DFT results

TiAgF5 (space group C2/c) by r2SCAN meta-GGA → elastic constant C44 0.4 GPa, elastic constant C55 22.7 GPa, elastic constant C66 3.1 GPa, elastic constant C15 -6.5 GPa, elastic constant C25 15.8 GPa, elastic constant C35 -10.8 GPa
CaMnO4B (space group Pnma) by r²SCAN+U → elastic constant C44 107 GPa, elastic constant C55 61.9 GPa, elastic constant C66 28.8 GPa
CsBe2HP2O8 (space group P-1) by r2SCAN meta-GGA → elastic constant C44 46.4 GPa, elastic constant C55 50.3 GPa, elastic constant C66 34.2 GPa, elastic constant C14 0.8 GPa, elastic constant C15 8.0 GPa, elastic constant C16 4.3 GPa
PtSiS (space group Pca2_1) by r2SCAN meta-GGA → elastic constant C11 325 GPa, elastic constant C12 75.9 GPa, elastic constant C13 74.8 GPa, elastic constant C22 304 GPa, elastic constant C23 68.6 GPa, elastic constant C33 336 GPa
Y5MgZn6 (space group Immm) by r2SCAN meta-GGA → elastic constant C11 115 GPa, elastic constant C12 41.7 GPa, elastic constant C13 29.0 GPa, elastic constant C22 102 GPa, elastic constant C23 44.9 GPa, elastic constant C33 111 GPa
RuCoF6 (space group P1) by r²SCAN+U → elastic constant C24 0.0 GPa, elastic constant C25 1.1 GPa, elastic constant C26 -9.1 GPa, elastic constant C34 -2.9 GPa, elastic constant C35 1.1 GPa, elastic constant C36 0.2 GPa
InCuTi2 (space group I4/mmm) by r2SCAN meta-GGA → elastic constant C11 189 GPa, elastic constant C12 62.9 GPa, elastic constant C13 105 GPa, elastic constant C33 136 GPa, elastic constant C44 101 GPa, elastic constant C66 61.7 GPa
Mn4Se2S3 (space group C2/m) by r2SCAN meta-GGA → elastic constant C11 100 GPa, elastic constant C12 42.6 GPa, elastic constant C13 32.5 GPa, elastic constant C22 121 GPa, elastic constant C23 39.6 GPa, elastic constant C33 96.3 GPa
MnAsO4·H2O (space group C2/c) by r²SCAN+U → elastic constant C11 125 GPa, elastic constant C12 67.2 GPa, elastic constant C13 38.5 GPa, elastic constant C22 111 GPa, elastic constant C23 34.6 GPa, elastic constant C33 91.7 GPa
Ba2Cu7As6O24 (space group P-1) by r2SCAN meta-GGA → elastic constant C11 141 GPa, elastic constant C12 53.4 GPa, elastic constant C13 52.5 GPa, elastic constant C22 107 GPa, elastic constant C23 64.5 GPa, elastic constant C33 167 GPa
In2RhEu (space group Cmcm) by r2SCAN meta-GGA → elastic constant C11 102 GPa, elastic constant C12 50.0 GPa, elastic constant C13 84.3 GPa, elastic constant C22 89.2 GPa, elastic constant C23 45.4 GPa, elastic constant C33 99.0 GPa
La3RhAl3Ge2 (space group P-62m) by r2SCAN meta-GGA → elastic constant C11 110 GPa, elastic constant C12 52.4 GPa, elastic constant C13 60.6 GPa, elastic constant C33 164 GPa, elastic constant C44 73.8 GPa
Y4GeAs3 (space group Pm-3m) by r2SCAN meta-GGA → elastic constant C11 180 GPa, elastic constant C12 28.1 GPa, elastic constant C44 34.2 GPa
Ba4GeP4 (space group P-43n) by r²SCAN+rVV10 → elastic constant C11 88.7 GPa, elastic constant C12 22.8 GPa, elastic constant C44 18.3 GPa
ordered FeSe1.5S0.5 (space group Pm) by r2SCAN meta-GGA → elastic constant C44 83.4 GPa, elastic constant C55 120 GPa, elastic constant C66 116 GPa, elastic constant C15 3.8 GPa, elastic constant C25 -0.8 GPa, elastic constant C35 -3.8 GPa
La3Ni4Zn2 (space group C2/m) by r2SCAN meta-GGA → elastic constant C11 115 GPa, elastic constant C12 63.3 GPa, elastic constant C13 62.3 GPa, elastic constant C22 131 GPa, elastic constant C23 65.8 GPa, elastic constant C33 111 GPa